Calculated properties

r²SCAN predicts that Ta2Nb3W2 (C2/m, monoclinic) has a reflectance (450 nm) of 53 %, a reflectance (550 nm) of 54 %, a reflectance (633 nm) of 56 % and a reflectance (650 nm) of 56 %.